First-principles data

## KScIn2Br6 (R3)
evGW@r2SCAN results
calculated direct band gap: 5.662 eV

## CrGaSe₃ (#11), ↑↓↑↓ spin stacking of (010) planes
hybrid DFT (HSE06) results
total magnetic moment per atom: 0.00 Bohr magnetons per atom

## Ti₃CoS₆ (#146), ordering with R3 symmetry, 55% of pairs unlike
DFT (r2SCAN) results
density ρ: 3.719 g/cm³
mean NN distance: 2.426 angstrom
lattice parameter along the a axis: 5.973 angstrom
c-axis length: 34.23 angstrom

## In₃GaAl₂PN₅ (#8)
PET-MAD-S 1.6 (machine-learned potential) results
Debye characteristic temperature from elastic data: 480.1 K